First-principles data

polar orthorhombic (Pca21) ZrO2 with In on 3.12% of the cation sites and Nb on 3.12% of the cation sites, stress-free, Zr30InNbO64 SQS supercell, one configuration
functional: r2SCAN+rVV10
effective CN of O: 3.4
mean bond length of oxygen atoms: 2.141 Å

polar orthorhombic (Pca21) Hf0.5Zr0.5O2 with Ti on 6.25% of the cation sites, (001) thin film under +2% biaxial strain, one quasirandom Hf15Zr15Ti2O64 supercell
functional: r2SCAN+rVV10
effective CN of O: 3.2
mean bond length of oxygen atoms: 2.131 Å

P21/c monoclinic ZrO2 with 12.5% La and 6.25% Ge cation-site substitution and 3.12% compensating O-site vacancies, stress-free, Zr26La4Ge2O62 SQS supercell, one configuration
functional: r2SCAN+rVV10
effective CN of O: 3.1
mean bond length of oxygen atoms: 2.125 Å

t-Hf0.5Zr0.5O2:La (P42/nmc) with 6.25% La on the cation sublattice and 1.56% charge-compensating V_O on the O sublattice, epitaxially strained to the (001) plane of the polar phase at -3% biaxial strain, in its own lowest-energy orientation, single Hf15Zr15La2O63 SQS
functional: r2SCAN+rVV10
remark: the tetragonal cell is distorted, and is tetragonal only on average
effective CN of O: 3.3
mean bond length of oxygen atoms: 2.129 Å

t-Hf0.5Zr0.5O2:Ga (P42/nmc) with 6.25% Ga on the cation sublattice and 1.56% charge-compensating V_O on the O sublattice, epitaxially strained to the (001) plane of the polar phase at -2% biaxial strain, in its own lowest-energy orientation, single Hf15Zr15Ga2O63 SQS
functional: r2SCAN+rVV10
remark: the tetragonal cell is distorted, and is tetragonal only on average
effective CN of O: 3.2
mean bond length of oxygen atoms: 2.108 Å

antipolar o-Hf0.5Zr0.5O2 (Pbca) with 6.25% Sc cation substitution compensated by 1.56% vacancies on the O sublattice, epitaxially strained to the (111) plane of the polar phase at +1% biaxial strain, in its own lowest-energy orientation, single Hf15Zr15Sc2O63 SQS
functional: r2SCAN+rVV10
effective CN of O: 3.4
mean bond length of oxygen atoms: 2.144 Å

cation–anion codoped Pca2₁ Hf0.5Zr0.5O2 (V on 12.5% of cation sites, N on 6.25% of anion sites), stress-free, Hf14Zr14V4O60N4 SQS supercell, one configuration
functional: r2SCAN+rVV10
effective CN of O: 3.1
mean bond length of oxygen atoms: 2.099 Å
effective CN of N: 1.0
mean bond length of nitrogen atoms: 1.642 Å

t-Hf0.5Zr0.5O2:Y (P42/nmc) with 6.25% Y on the cation sublattice and 1.56% charge-compensating V_O on the O sublattice, epitaxially strained to the (001) plane of the polar phase at +1% biaxial strain, in its own lowest-energy orientation, single Hf15Zr15Y2O63 SQS
functional: r2SCAN+rVV10
remark: the tetragonal cell is distorted, and is tetragonal only on average
effective CN of O: 3.2
mean bond length of oxygen atoms: 2.144 Å

t-Hf0.5Zr0.5O2:Sr (P42/nmc) with 9.38% Sr on the cation sublattice and 4.69% charge-compensating V_O on the O sublattice, stress-free, Zr15Hf14Sr3O61 SQS supercell, one configuration
functional: r2SCAN+rVV10
remark: the tetragonal cell is distorted, and is tetragonal only on average; nearer to cubic than to tetragonal
effective CN of O: 3.4
mean bond length of oxygen atoms: 2.157 Å

tetragonal (P42/nmc) ZrO2 co-doped with 3.12 at.% Al and 3.12 at.% Ta (cation basis), stress-free, Zr30AlTaO64 SQS supercell, one configuration
functional: r2SCAN+rVV10
effective CN of O: 3.1
mean bond length of oxygen atoms: 2.126 Å

Hf0.5Zr0.5O2 (polar orthorhombic Pca2₁) doped with Fe on 18.8% of the cation sublattice and charge-balanced by vacancies on 4.69% of O sites, stress-free, Hf13Zr13Fe6O61 SQS supercell, one configuration
functional: r2SCAN+rVV10
effective CN of O: 3.3
mean bond length of oxygen atoms: 2.104 Å

monoclinic P21/c Hf0.5Zr0.5O2 with 6.25% Sc substitution on the cation sublattice and, on the O sublattice, 1.56% charge-compensating plus 3.12% uncompensated vacancies, stress-free, Hf15Zr15Sc2O61 SQS supercell, one configuration
functional: r2SCAN+rVV10
effective CN of O: 3.4
mean bond length of oxygen atoms: 2.128 Å

polar orthorhombic (Pca21) HfO2 with Al on 12.5% of the cation sites, Ge on 6.25% of the cation sites and compensating vacancies on 3.12% of the O sites, stress-free, one quasi-random Hf26Al4Ge2O62 cell
functional: r2SCAN+rVV10
remark: the polar phase is strongly distorted
effective CN of O: 3.0
mean bond length of oxygen atoms: 2.056 Å

polar orthorhombic (Pca21) Hf0.5Zr0.5O2 with Gd on 6.25% of the cation sites and compensating vacancies on 1.56% of the O sites, (001) film at +3% biaxial strain, one quasi-random Hf15Zr15Gd2O63 cell
functional: r2SCAN+rVV10
effective CN of O: 3.2
mean bond length of oxygen atoms: 2.153 Å

antipolar orthorhombic (Pbca) Hf0.5Zr0.5O2 with Ca on 3.12% of the cation sites and compensating vacancies on 1.56% of the O sites, clamped to the polar phase's (001) plane at -1% biaxial strain, in its own lowest orientation, one quasi-random Zr16Hf15CaO63 cell
functional: r2SCAN+rVV10
effective CN of O: 3.4
mean bond length of oxygen atoms: 2.133 Å

t-Hf0.5Zr0.5O2:Al (P42/nmc) with 6.25% Al on the cation sublattice and 1.56% charge-compensating V_O on the O sublattice, epitaxially strained to the (111) plane of the polar phase at -3% biaxial strain, in its own lowest-energy orientation, single Hf15Zr15Al2O63 SQS
functional: r2SCAN+rVV10
remark: the tetragonal cell is distorted, and is tetragonal only on average
effective CN of O: 3.1
mean bond length of oxygen atoms: 2.104 Å

polar orthorhombic (Pca21) HfO2 with Y on 3.12% of the cation sites, Sc on 3.12% of the cation sites and compensating vacancies on 1.56% of the O sites, stress-free, one quasi-random Hf30YScO63 cell
functional: r2SCAN+rVV10
effective CN of O: 3.4
mean bond length of oxygen atoms: 2.130 Å

antipolar o-Hf0.5Zr0.5O2 (Pbca) with 9.38% Mn cation substitution compensated by 4.69% vacancies on the O sublattice, stress-free, Zr15Hf14Mn3O61 SQS supercell, one configuration
functional: r2SCAN+rVV10
effective CN of O: 3.4
mean bond length of oxygen atoms: 2.136 Å

t-Hf0.5Zr0.5O2:Al (P42/nmc) with 12.5% Al on the cation sublattice and 3.12% charge-compensating V_O on the O sublattice, stress-free, Hf14Zr14Al4O62 SQS supercell, one configuration
functional: r2SCAN+rVV10
remark: the tetragonal cell is distorted, and is tetragonal only on average
effective CN of O: 3.1
mean bond length of oxygen atoms: 2.084 Å

La,W co-doped antipolar orthorhombic Pbca HfO2 with 12.5% La and 6.25% W on the cation sites, stress-free, Hf26La4W2O64 SQS supercell, one configuration
functional: r2SCAN+rVV10
effective CN of O: 3.2
mean bond length of oxygen atoms: 2.126 Å

Li/Ga co-substituted ZnO in the layered hexagonal phase, kept flat, with cation-site fractions of 4.17% and 4.17%, respectively, stress-free, Zn44Li2Ga2O48 SQS supercell, one configuration
functional: r2SCAN+rVV10
effective CN of O: 4.4
mean bond length of oxygen atoms: 2.016 Å

P21/c Hf0.5Zr0.5O2 with 12.5% of the cations replaced by La, charge-balanced by O vacancies at 3.12% site concentration, epitaxially strained to the (001) plane of the polar phase at +2% biaxial strain, in its own lowest-energy orientation, single Hf14Zr14La4O62 SQS
functional: r2SCAN+rVV10
effective CN of O: 3.2
mean bond length of oxygen atoms: 2.144 Å

antipolar orthorhombic ZrO2 (Pbca) with 6.25 cat.% La, 6.25 cat.% Ga and charge-compensating oxygen vacancies (3.12% of O sites), stress-free, Zr28La2Ga2O62 SQS supercell, one configuration
functional: r2SCAN+rVV10
effective CN of O: 3.3
mean bond length of oxygen atoms: 2.137 Å

Sc,Nb co-doped antipolar orthorhombic Pbca HfO2 with 3.12% Sc and 3.12% Nb on the cation sites, stress-free, Hf30ScNbO64 SQS supercell, one configuration
functional: r2SCAN+rVV10
effective CN of O: 3.4
mean bond length of oxygen atoms: 2.128 Å

Hf0.5Zr0.5O2 (polar orthorhombic Pca2₁) doped with Al on 12.5% of the cation sublattice and charge-balanced by vacancies on 3.12% of O sites, (111) thin film under 0% biaxial strain, one quasirandom Hf14Zr14Al4O62 supercell
functional: r2SCAN+rVV10
remark: the polar phase is strongly distorted; a more distorted form of the stress-free polar phase is lower
effective CN of O: 3.1
mean bond length of oxygen atoms: 2.086 Å

antipolar o-Hf0.5Zr0.5O2 (Pbca) with 6.25% Be cation substitution compensated by 3.12% vacancies on the O sublattice, stress-free, Hf15Zr15Be2O62 SQS supercell, one configuration
functional: r2SCAN+rVV10
effective CN of O: 3.1
mean bond length of oxygen atoms: 2.077 Å

P21/c monoclinic ZrO2 with 12.5% Al and 6.25% Ge cation-site substitution and 3.12% compensating O-site vacancies, stress-free, Zr26Al4Ge2O62 SQS supercell, one configuration
functional: r2SCAN+rVV10
effective CN of O: 3.0
mean bond length of oxygen atoms: 2.060 Å

monoclinic (P21/c) Hf0.5Zr0.5O2 with Si on 9.38% of the cation sites, stress-free, one quasi-random Zr15Hf14Si3O64 cell
functional: r2SCAN+rVV10
remark: the monoclinic phase is strongly distorted
effective CN of O: 2.9
mean bond length of oxygen atoms: 2.041 Å

Sc/Nb co-doped orthorhombic Pbcn HfO2 with 12.5% Sc and 12.5% Nb on the cation sites, stress-free, Hf24Sc4Nb4O64 SQS supercell, one configuration
functional: r2SCAN+rVV10
effective CN of O: 2.9
mean bond length of oxygen atoms: 2.065 Å

antipolar orthorhombic ZrO2 (Pbca) with 12.5 cat.% Gd, 6.25 cat.% Si and charge-compensating oxygen vacancies (3.12% of O sites), stress-free, Zr26Gd4Si2O62 SQS supercell, one configuration
functional: r2SCAN+rVV10
effective CN of O: 3.0
mean bond length of oxygen atoms: 2.091 Å

P21/c monoclinic phase of Hf0.5Zr0.5O2 with Ge dopants occupying 6.25% of cation sites, epitaxially strained to the (001) plane of the polar phase at +1% biaxial strain, in its own lowest-energy orientation, single Hf15Zr15Ge2O64 SQS
functional: r2SCAN+rVV10
effective CN of O: 3.3
mean bond length of oxygen atoms: 2.106 Å

P21/c Hf0.5Zr0.5O2 with 12.5% of the cations replaced by Sc, charge-balanced by O vacancies at 3.12% site concentration, epitaxially strained to the (111) plane of the polar phase at +2% biaxial strain, in its own lowest-energy orientation, single Hf14Zr14Sc4O62 SQS
functional: r2SCAN+rVV10
effective CN of O: 3.4
mean bond length of oxygen atoms: 2.123 Å